Calculated properties

* orthorhombic gallane [Immm]: LDA computed E_gap 0.0 eV